Calculated properties

Formula & Symmetry & Functional & Calculated E$_{onset}$ − E$_g$ [eV] & Optical absorption edge at 10 μm⁻¹ (direct transitions only) [eV] & α$_{direct}$ at λ = 589 nm [per μm] & η$_{max}$ of an ideal 0.5 μm thick solar cell (direct transitions only) [%] \\
\hline
trigonal Cs$_3$Tl$_2$NpCl$_9$ & P$\bar{3}$m1 & r2SCAN+rVV10 shifted to the HSE06 gap & 0.08 & 4.25 & 7.9 & 25.5 \\